DFT results

Formula  Symmetry  Case  Theory  Lowest zone-center optical phonon frequency (negative if imaginary) [1/cm]
orthorhombic FeRu3Ga12  Amm2  (001)-plane biaxial strain: +2.4%  PET-MAD-S 1.6 (machine-learned potential)  56.99